{"compound": "Ca3Mn4Si4", "space_group": "I4/mmm", "method": "r2SCAN", "gain of a non-collinear order with the crystal held [meV per magnetic atom]": 0.0, "gain of a non-coplanar order over the lowest flat or collinear one [meV per magnetic atom]": 0.0, "net moment per magnetic atom with spins free to turn [μB]": 0.00, "magnetisation with spins free to turn [T]": 0.00, "lead of the lowest order, collinear or not, over parallel spins [meV per magnetic atom]": 235}